Simulation summary

Formula & Method & Remark & log10 of the HPL rate constant k∞ in s⁻¹ at 200 °C & log10 of the HPL rate constant k∞ in s⁻¹ at 300 °C & log10 of the HPL rate constant k∞ in s⁻¹ at 400 °C \\
\hline
the gas-phase reaction Ga(NEtMe)3 → Ga(NHMe)(NEtMe)2 + C2H4 & transition-state theory on PBE0-D3(BJ) & not checked against measurements & -15.8 & -10.7 & -7.2 \\